At the HSE12s level, cubic SrIn (Pm-3m) shows a density of states within about 0.2 eV of the Fermi level of 0.425 states/eV per atom, a mean Fermi velocity of 9.793 10⁵ m/s, a shear modulus (Hill average) of 17.95 GPa, a Young's modulus (Hill average) of 44.66 GPa, an energy relative to the R-3m structure of -96.18 meV/atom and a Poisson's ratio (Hill average) of 0.244.